formula	space group	system	method	remark	result
MgAgInSe3	No. 8	-	PBEsol	without LO-TO splitting	highest phonon wavenumber at q = 0 (without LO–TO splitting) 290 cm^-1
SnPtO4(110)	No. 109	film thickness 11.6 Å	PBEsol	-	surface energy per unit area 1.59 J m-2
Zr6SiSb2(10-10)	No. 189	film thickness 19.5 Å	r2SCAN	-	mean nearest-neighbour (NN) spacing 2.824 Å; film thickness t from the outermost nuclear positions 17.71 Å; shortest interatomic distance d_min 2.677 Å
PdNi2Ge2(010)	No. 6	film thickness 5.5 Å	HSE06	-	DOS near E_F (about ±0.2 eV) 0.458 states/eV per atom